DFT results

- H-terminated Si0.5Ge0.5(100)-(2×1) surface with one H per dimer atom, etch step (*Ge)(*GeH)(*Si)SiH + HCl(g) → (*Ge)(*GeH)(*Si)SiCl + H2(g) (HCl replacing H), at a site where one Si atom starts bonded to H at 1.49, Si at 2.36, Ge at 2.40, Ge at 2.45 Å, 1.22 nm² cell: ωB97M-V//r2SCAN+rVV10 with a CCSD(T) cluster correction (remark: r2SCAN+rVV10 missed its lab check on barriers; one random arrangement of the alloy) barrier height measured from the adsorbed state 1.47 eV, energy of the TS referenced to the separated reactants 1.29 eV, reverse barrier from the adsorbed products 2.12 eV, max_(i<j) (Ej − Ei) along the reaction path, including desorption 1.47 eV
- Cl-Si(100) surface (2×1, 1 Cl on each dimer atom), etch step (*Si)2SiCl2 + H2O(g) → (*Si)SiCl2(OH) + *SiH (H2O breaking the Si-Si back bond; once the site has reacted with 1 Cl2), 1.18 nm² cell: HSE06-D3(BJ)//r2SCAN+rVV10 (remark: r2SCAN+rVV10 missed its lab check on barriers; includes the strain of a crowded layer) barrier height ΔE‡ above the adsorbed pre-reaction complex 0.31 eV, ΔE‡ measured from the separated reactants 0.16 eV, backward activation energy Ea,b 1.58 eV, ΔE‡_overall (maximum of Ej − Ei with state j after state i) 0.31 eV
- amorphous SiO2 surface bearing 4.1 OH groups per nm², reaction Si(nBu)(OH)3 → C4H11O3Si* + H* (by O-H scission, opening one of the surface's Si-O bonds; Si(nBu)(OH)3 = butyltrihydroxysilane), 1.45 nm² cell: optB88-vdW//r2SCAN+rVV10 (remark: r2SCAN+rVV10 missed its lab check on barriers; one patch of a glass that a learned potential made; the slab has a lower form) barrier height measured from the adsorbed state 1.07 eV, transition-state energy referenced to the reactants at infinite separation -0.53 eV
- Cu2O(100) with 5.6 bridging OH per nm² (a model of copper's native oxide), carrying the product of O-H* + RuO4 → O-RuO3(OH)*, reaction RuO3(OH)* + H2 → RuHO2(OH)2*, 1.43 nm² cell: HSE06-D3(BJ)//r2SCAN+rVV10 (remark: not checked against measurements; a spin crossing wasn't calculated; the precursor's own reaction is doubtful) barrier height measured from the adsorbed state 1.53 eV, transition-state energy referenced to the reactants at infinite separation 1.42 eV
- bare Ru(0001) surface, reaction Si(nPr)Cl3 → SiC3H7* + Cl* + Cl* + Cl* (Si(nPr)Cl3 = trichloro(propyl)silane), 1.01 nm² cell: optB88-vdW//r2SCAN+rVV10 (remark: r2SCAN+rVV10 missed its lab check on barriers) barrier height measured from the adsorbed state 0.64 eV, transition-state energy referenced to the reactants at infinite separation -0.28 eV
- otherwise H-saturated 4H-SiC(0001), reaction H(g) + CH3* → CH4(g) (abstraction by a radical) at a surface Si atom, a neighbouring Si bears H, 0.98 nm² cell: RPBE//r2SCAN+rVV10 (remark: r2SCAN+rVV10 missed its lab check on barriers) ΔE‡ (from the adsorbed state) 0.78 eV, apparent barrier referenced to separated reactants 0.80 eV, reverse barrier from the adsorbed products 2.15 eV
- amorphous Si3N4 film surface with NH2 and NH site densities of 4.3 and 4.3 nm⁻², respectively, reaction N-H* + IMe → N* and (IMe·H)* (IMe = 1,3-dimethylimidazol-2-ylidene), 1.16 nm² cell: HSE06-D3(BJ)//r2SCAN+rVV10 (remark: r2SCAN+rVV10 missed its lab check on barriers; its edge-sharing tetrahedra may be unusually reactive; one patch of a glass that a learned potential made; the slab has a lower form) barrier height measured from the adsorbed state 0.48 eV, transition-state energy referenced to the reactants at infinite separation -0.54 eV
- bare (100) face of TiN, reaction [C6H6N]* + Ru(EtCp)2 → EtCp* + [C6H6N]Ru(EtCp)* (Ru(EtCp)2 = bis(ethylcyclopentadienyl)ruthenium) at a full inhibitor layer of aniline (bound by aniline → C6H6N* + ½ H2; 4.5 per nm²), less one molecule per cell,, 1.78 nm² cell: r2SCAN+rVV10 (remark: not checked against measurements; a lower path may exist; from a constrained structure, not a true saddle; its electronic state is in doubt) barrier height measured from the adsorbed state 5.03 eV
- amorphous HfO2 with 6.7 OH per nm², reaction O-H* + Hf(NEtMe)4 → O-Hf(NEtMe)3* + HNEtMe (Hf(NEtMe)4 = tetrakis(ethylmethylamido)hafnium) at a full inhibitor layer of acetic acid (bound by AcOH + OH* → C2H3O2* + H2O; 6.7 per nm²), less one molecule per cell,, 1.19 nm² cell: ωB97M-V//r2SCAN+rVV10 (remark: not checked against measurements; a surface atom is drawn up, over an unknown barrier; crowded by its periodic images; from a constrained structure, not a true saddle; one patch of a glass that a learned potential made; the true top may be higher) barrier height measured from the adsorbed state 1.01 eV
- bare Mo(110) surface, reaction HfCp(OMe)3 → Hf(OMe)3* + C5H5* (HfCp(OMe)3 = (cyclopentadienyl)trimethoxohafnium), 1.12 nm² cell: r2SCAN+rVV10 (remark: this method missed its lab check on barriers; from a constrained structure, not a true saddle) barrier height measured from the adsorbed state 1.07 eV, transition-state energy referenced to the reactants at infinite separation -2.27 eV
- α-Al2O3(0001), hydroxylated, 15.3 bridging OH groups/nm², reaction O-H* + Zr(NEtMe)4 → O-Zr(NEtMe)3* + HNEtMe (first ligand exchange), 1.37 nm² cell: RPBE//r2SCAN+rVV10 (remark: r2SCAN+rVV10 missed its lab check on barriers) ΔE‡ (from the adsorbed state) 0.40 eV, apparent barrier referenced to separated reactants 2.03 eV, reverse barrier from the adsorbed products 0.04 eV
- Cl-Ge(100) surface (2×1, 1 Cl on each dimer atom), etch step (*Ge)2(*GeCl)GeCl + HF(g) → (*Ge)2(*GeCl)GeF + HCl(g) (HF replacing Cl), 1.28 nm² cell: rev-vdW-DF2//r2SCAN+rVV10 (remark: r2SCAN+rVV10 missed its lab check on barriers) barrier height ΔE‡ above the adsorbed pre-reaction complex 0.92 eV, ΔE‡ measured from the separated reactants 0.65 eV, reverse barrier from the adsorbed products 0.43 eV, ΔE_overall (maximum of later-state minus earlier-state energy, incl. desorption) 0.92 eV